First-principles data

r2SCAN meta-GGA gives AuSn (P6_3/mmc) (structure type NiAs, shear plane (0001), shear direction [2-1-10], other σij = 0) (remark: past the first instability in r2SCAN) a true stress in shear at 17.5% strain of 3.61 GPa, a true stress in shear at 21% strain of 3.87 GPa, a true stress in shear at 22.4% strain of 3.90 GPa, a true stress in shear at 24.5% strain of 3.84 GPa and a true stress in shear at 28% strain of 3.19 GPa.
RPBE gives a single gold adatom at a close-packed step of V(110) (remark: the same calculation in r2SCAN+rVV10 missed its lab check on barriers; the program warned about an electronic state) an upper-terrace diffusion barrier (hopping) of 0.277 eV, a hopping barrier for interlayer transport down the step, measured from the upper-edge site of 0.497 eV, an ES barrier for descent by hopping, E_saddle(step) − E_saddle(terrace) of 0.342 eV, an Ea for step descent by exchange (initial state at the upper step edge) of 0.398 eV and a saddle-point energy for step descent by exchange relative to the terrace-diffusion saddle point of 0.243 eV.
LAK on r2SCAN geometries predicts that an In atom (bonded to 6 O at 2.08 to 2.39 Å) in amorphous indium gallium zinc oxide with an atomic ratio of In:Ga:Zn = 4:1:1 (defect-free quenched configuration #5) (remark: such values missed their lab check, which had only other elements; a learned potential made the glass) has a ¹¹⁵In C_Q of 183 MHz.
HSE06 hybrid DFT gives a near-interface Ga vacancy, Al2SiO5 on (0001) GaN (6.1-Å depth in GaN relative to interface 1, (0001) (Ga-polar) GaN face adjoining Al2SiO5, bonded to 4 N atoms) (remark: one site in one model; this method missed its lab check) an effective U for charge state -1 of 0.45 eV and an effective U for charge state -2 of 0.39 eV.
DFT (PBEsol) gives a perovskite SrZrO3 supercell of 8 formula units with 1 Sr replaced by Bi and another 1 by Li (lowest-energy config. found, stress = 0, SG Pm, pseudocubic a ≤ b ≤ c, single domain, 0 K, const. strain) (remark: the same calculation in r2SCAN+rVV10 missed its lab check; the cell is polar, so this may be a frozen ferroelectric's response) a mean zero-frequency dielectric permittivity ε(0) of 41.3, a static dielectric constant along a of 38.1, a static relative permittivity along the b axis of 39.4 and a static dielectric constant along c of 46.4.
r2SCAN meta-GGA gives Mo substituting for Ga in monoclinic gallium oxide (gallium site having 4 oxygen neighbours, mean distance 1.84 Å, excess of spin-up over spin-down worth 0 μB at charge +3 and 1 μB at charge +2, charge +2 relaxed to a metastable form) (remark: such barriers missed their lab check, and real ones can be far lower) an Eb (Marcus), electron capture, q = +3 of 0.15 eV.
LAK on r2SCAN geometries gives a Ga atom (bonded to 4 O; 1.84 Å from the defect) at an O vacancy with one H 5.5 Å away (charge +1; as H on metal; the missing O was bonded to 1 In and 2 Ga; the metals nearest to the vacant site are Ga at 1.8 Å, Ga at 2.1 Å, In at 2.3 Å, Ga at 2.8 Å and Ga at 3.3 Å) in amorphous indium gallium zinc oxide with an atomic ratio of In:Ga:Zn = 2:3:1 (remark: such values missed their lab check; a learned potential made the glass) a C_Q(⁷¹Ga) of 23.6 MHz.
r2SCAN+rVV10//rev-vdW-DF2 gives the elementary step *Al(CH3)2 + *NiCl2 → *Al(CH3)2Cl + *NiCl on the Ni(111) surface (remark: the same calculation in rev-vdW-DF2 missed its lab check; only an estimate, as no saddle converged) an Ea relative to separately adsorbed reactants of 0.29 eV.
harmonic transition-state theory on RPBE//rev-vdW-DF2 predicts that H2* dissociation to 2 H* on NH/Rh(111) at a coverage of 7.9 NH/nm² (supercell area of 1.01 nm²) (remark: the layer rearranges into a higher form than its reference, and a lower one may exist) has a log10 of the forward rate constant in s⁻¹ at 200 °C of 4.6, a log10 of the forward rate constant in s⁻¹ at 300 °C of 5.8, a log10 of the forward rate constant in s⁻¹ at 400 °C of 6.6, a log10 of the reverse rate constant in s⁻¹ at 300 °C, per site at unit coverages of 10.7 and a common logarithm of the reaction probability per surface collision from the gas phase at 300 °C, layer blocking not included of -7.9.
rev-vdW-DF2 with HSE06 band edges gives Gd substituting for Mg in ordered Mg0.5Zn0.5Se (P-4m2) (ordered alloy, elemental reference states for all atomic chemical potentials) (remark: the guest's 4f shell is frozen; not checked against measurements) a formation energy with the Fermi level at midgap of -0.50 eV and a most stable charge state with the Fermi level at midgap of 1 e.
DFT-LDA gives (Mg, Hf)-codoped w-GaN with Mg on 16.7% and Hf on 16.7% of cation sites ((0001)-oriented film at 0% epitaxial strain, biaxial, one Ga32Mg8Hf8N48 special quasirandom structure, uniform switching through the hexagonal layered (h-BN-type) phase) (remark: the same calculation in r2SCAN+rVV10 missed its lab check; real films switch at far lower fields) an intrinsic coercive field from the maximum slope of the switching path, forward of 27.3 MV/cm and a backward intrinsic coercive field (maximum-slope estimate from the switching path) of 27.7 MV/cm.
RPBE//rev-vdW-DF2 gives the reaction Zr(CH3CH(CH2)CH3)Cp2Cl* + H* → ZrCp2Cl* + CH3CH(CH3)CH3* on Al-terminated D023-ZrAl3(110) (remark: this method puts whole depositions too far uphill) a surface reaction energy ΔE, each adsorbate in its own cell of -1.00 eV.
DFT (PBEsol) predicts that the band of the antisymmetric C-H stretch of CH3 bonded to Si (the 3rd highest in wavenumber of 3 such; 2 modes per cell) at the reacting site after the step SiMe3(NMe2) → SiMe3* + NMe2* on bare (10-10) facet of GaN (1.0 nm² surface cell) (remark: not checked against measurements; the product may have lower forms) has an absolute IR intensity A per cell (E-field perpendicular to the surface) of 2.4 km/mol.
r2SCAN+rVV10//rev-vdW-DF2 predicts that SiH2Cl2* → SiHCl2* + H* on the Si-terminated TaSi2(10-12) surface with 7.9 CH3O/nm² preadsorbed (supercell area of 1.53 nm²) (remark: the same calculation in rev-vdW-DF2 missed its lab check on clean surfaces' barriers; the surface itself rearranges; the layer rearranges into a lower form than its reference; an adsorbed state may be short-lived; it may split as it lands; the layer has a lower arrangement that the search missed; counts from the reactant's rearranged layer; the top may be too high, as its layer is in a higher form than the reactant's; the search may have missed a lower arrangement of the layer; may include a further rebuilding of the surface; the barrier may be too low, as DFT didn't follow the whole path) has an activation energy from the adsorbed reactant of 0.70 eV.
r2SCAN meta-GGA predicts that an O atom (neighbours Ga at 1.90 Å (which has 5 O), Ga at 1.91 Å (4 O), Ga at 1.92 Å (3 O); 2.62 Å from the defect) at an O vacancy holding one H (charge +1; as H on metal; the missing O was bonded to 1 In and 2 Ga; nearest metals Ga at 1.8 Å, In at 2.3 Å, Ga at 3.0 Å, Ga at 3.6 Å and Ga at 3.7 Å) in amorphous In-Ga oxide (In:Ga = 1:5) (remark: such values missed their lab check; a learned potential made the glass; includes a lasting rearrangement of the glass) has a ¹⁷O C_Q of 5.27 MHz and a quadrupolar asymmetry parameter ηQ of 0.52.
transition-state theory with Eckart tunneling on ωB97M-V//ωB97X-D3(BJ) predicts that the gas-phase protolysis Ti(CH3O)3Cl + CH3OH → Ti(CH3O)4 + HCl (remark: this method missed its lab check on rates) has a log10 of the bimolecular rate constant in cm³/(molecule·s) at 100 °C (high-pressure limit) of -16.0, a log10 of the bimolecular rate constant in cm³/(molecule·s) at 200 °C (high-pressure limit) of -15.6, a log10 of the bimolecular rate constant in cm³/(molecule·s) at 300 °C (high-pressure limit) of -15.3 and a log10 of the bimolecular rate constant in cm³/(molecule·s) at 400 °C (high-pressure limit) of -15.1.
LAK on r2SCAN geometries gives a Ga atom (bonded to 4 O at 1.80 to 1.91 Å) in amorphous indium gallium zinc oxide with an atomic ratio of In:Ga:Zn = 1:3:2 (defect-free quenched configuration #8) (remark: such values missed their lab check; a learned potential made the glass) a C_Q(⁷¹Ga) of 21.4 MHz.
r2SCAN+rVV10 predicts that a shorted capacitor of wurtzite AlN (0001) between Pt(111) electrodes (8 cation planes thick, fcc Pt strained to fit the film, abrupt single-domain model, with 1/3 N added for each outermost cation at its top interface, polarized away from the top interface, planes counted from the interface that the polarization points away from) (remark: not checked against measurements; an electrode reconstructed) has an average atoms-in-molecules (AIM) charge per cation in cation layer 1 of 2.40 e, an average atoms-in-molecules (AIM) charge per cation in cation layer 2 of 2.40 e, an average atoms-in-molecules (AIM) charge per cation in cation layer 3 of 2.40 e, an average atoms-in-molecules (AIM) charge per cation in cation layer 4 of 2.40 e, an average atoms-in-molecules (AIM) charge per cation in cation layer 5 of 2.40 e and an average atoms-in-molecules (AIM) charge per cation in cation layer 6 of 2.40 e.
LAK on r2SCAN geometries predicts that an O atom (bonded to 2 Ga and 1 Zn; to 2 Ga without the defect; 3.09 Å from the defect) at an O vacancy holding one H (charge -1; as H on metal; the missing O was bonded to 3 Ga; nearest metals Ga at 1.5 Å, Ga at 2.0 Å, Zn at 2.7 Å, Ga at 2.8 Å and Zn at 3.4 Å) in non-crystalline Ga-Zn oxide of metal composition Ga:Zn = 2:1 (remark: such values missed their lab check; a learned potential made the glass; metals trap two of the electrons) has a ¹⁷O C_Q of -3.81 MHz.
DFT (PBEsol) predicts that a cell of 16 ZnO formula units in the NaCl structure with 4 Be substituting for Zn (one SQS supercell relaxed to zero stress, P1 symmetry, apc ≤ bpc ≤ cpc, monodomain, fixed-strain response at T = 0 K) (remark: the same calculation in r2SCAN+rVV10 missed its lab check; the rock-salt cell is probably only metastable; the rock-salt cell is far from its ideal form; functionals give different forms of the rock-salt cell) has a mean zero-frequency dielectric permittivity ε(0) of 17.0, a static dielectric constant along a of 15.9, a static relative permittivity along the b axis of 15.3 and a static dielectric constant along c of 19.8.
RPBE//r2SCAN+rVV10 gives the tetragonal SrTiO3(001) surface with TiO2 termination, bare to begin with, plus 2.5 adsorbed HBr per nm² (1.21 nm² supercell) (remark: a rebuilt layer, which a real surface needn't reach) a modification-induced vacuum level shift, measured against the potential deep inside the slab of 1.09 eV.
r2SCAN meta-GGA predicts that a defect pair of Cl substituting for C and F at an interstitial site in 4H-silicon carbide (h configuration on the C sublattice, M(q = +1) = 1 μ_B, M(q = 0) = 0 μ_B) (remark: depends on the cell's size; such energies were too low in their lab check) has a classical (Franck-Condon) emission energy for radiative electron capture at charge +1 of 0.28 eV, an E_abs for electron photoemission to the conduction band from q = 0 (vertical) of 0.88 eV, a vertical emission energy for recombination of a valence band hole with the defect in charge state 0 of 1.73 eV and a vertical optical ionization energy, hole to the valence band, initial charge state +1 of 2.33 eV.
r2SCAN on r2SCAN+rVV10 geometries gives one He atom in vitreous MgAl2O4 (lowest-energy solute site in one amorphous cell, centred 2.5 Å from the nearest atom of the solute-free host, minimum solute–host separation r(He–Mg) = 2.51 Å) (remark: not checked against measurements; a learned potential made the glass) an insertion energy (from the gas phase, negative when bound) of 0.11 eV.
r2SCAN+rVV10 predicts that a freestanding (101)-oriented ZrO2 thin film 6 cation layers thick, cut from the ferroelectric orthorhombic Pca2_1 phase (polar c axis, 37 Å² surface cell with 3 H2O adsorbed per face and 1 H⁺ moved from the P+ face to the P− face) (remark: not checked against measurements; the bare film is only metastable) has an energy change per cell on H2O uptake, relative to the bare film (negative if favourable) of -10.001 eV.
HSE06 + transition-state theory with a kT/h prefactor predicts that an As dangling bond (backed by two Ga and one In) near the interface of Al2O3 on In0.5Ga0.5As(110) (1.0 Å into the In0.5Ga0.5As from interface 1, the upper (110) face of In0.5Ga0.5As against Al2O3, total charge 0, reaction: among the atoms of As• + HCl, a step that breaks As-Ga, Al-O, Al-O, Al-O, Al-Cl and O-H and forms As-Cl, Ga-O, Al-O, Al-H, O-Al, Al-O and Al-H) (remark: one path at one site in one model; a more direct path may be much lower; may include a change elsewhere in the stack; the reactants have a lower arrangement; not checked against measurements) has a log10 of the ZPE-corrected forward rate constant in s⁻¹ at 125 °C of -15.6 and a log10 of the ZPE-corrected forward rate constant in s⁻¹ at 400 °C of -3.7.
r2SCAN+rVV10//rev-vdW-DF2 gives the reaction HBr* → Br* + H* on Al-terminated Al3Ta(110) precovered with 7.2 Br per nm² (1.4 nm² cell) (remark: the same calculation in rev-vdW-DF2 missed its lab check on clean surfaces' barriers; the layer has a lower arrangement that the search missed; the surface itself rearranges; may include a further rebuilding of the surface; any barrier to entering the layer is left out; the saddle is mainly another motion than the bond's breaking) an Ea,app (from the gas-phase reactant) of 0.04 eV.
HSE06 on r2SCAN+rVV10 geometries predicts that vacancy-compensated La-doped Pca2₁ ZrO2, La on 6.25% of cation sites and vacancies on 1.56% of O sites ((111) thin film, in-plane biaxial strain +1%, one Zr30La2O63 quasirandom supercell, homogeneous ferroelectric switching with the path passing through the tetragonal polymorph) (remark: not checked against measurements; the tetragonal structure is distorted) has a transition-state energy for polarization switching, relative to the initial polar state of 39.8 meV per formula unit.
TASK on r2SCAN geometries gives SnO2 (P42/mnm) at a substitutional P doping level of 5.7×10²⁰/cm³ (2.08% of Sn positions) (regularly spaced neutral dopants, constrained to the pristine r2SCAN cell, no SO coupling) (remark: the same calculation in HSE06 missed its lab check) a rigid-band blue shift of the absorption edge of the undoped host at the same electron density of 0.956 eV, a Drude effective mass of the dopant-free host with as many conduction electrons, modelled with rigid bands of 0.358 m₀ and an unscreened plasma energy of the undoped host in the rigid-band approximation at the same electron concentration of 1.49 eV.
RPBE//rev-vdW-DF2 gives the reaction SiBr3Cl* → SiBr3* + Cl* on Si-terminated HfSi(210) (axes b < c < a) (remark: the path may rise further; only an estimate, as no saddle converged; further bonds break past the saddle; the reactant is unbound in this method, so this means little) an activation energy from the adsorbed reactant of 0.02 eV.
ωB97M-V/SMD//B3LYP-D4 gives the first-formed intermediate of the etch step in which aqueous HF2⁻ breaks the Si-N linkage of the silicon nitride model compound SiF3-N(SiH3)2 (4 further explicit waters, etchant at 1 mol/L, associative path; at this point: adduct) a WBI of the Si–N bond to the leaving group of 0.75, a q_IAO(central Si) of 1.98 e and an IAO-derived partial atomic charge on the N being displaced of -1.33 e.
r2SCAN meta-GGA gives Zn2SnO4 (P4122) doped to 3.1×10²¹ cm⁻³ with W on the Zn sublattice (12.5% of sites) (neutral dopant in a periodic supercell, site coordinated by 6 O, undoped r2SCAN lattice parameters, site symmetry 2, without SOC) (remark: not checked against measurements; the valence band edge is ill-defined) a mean energy of the minority-spin W d level in the conduction band above the valence band edge of 5.27 eV, a bottom of the minority-spin tungsten d level in the conduction band above the valence band edge of 4.49 eV, an upper edge of the minority-spin W d resonance in the conduction band relative to the VBM of 5.84 eV, a minority-spin W d-level occupancy in the CB of 0.0 % and a W-projected weight of the minority-spin W d level within the conduction band of 54 %.
HSE06-D3(BJ)//r2SCAN+rVV10 gives the ligand transfer F* + In(CH3)3 → CH3* + InF(CH3)2, which hands CH3 to a top Zn atom (originally bonded to 4 F and 1 O) on F-terminated wurtzite ZnO(10-10) with 11.9 F/nm² (1.34 nm² supercell) (remark: not checked against measurements; the surface is metastable, as it has a lower form) an energy of the deepest minimum found relative to the separated reactants of -1.70 eV and a ΔE_reaction, most strongly bound state found to noninteracting products of 2.03 eV.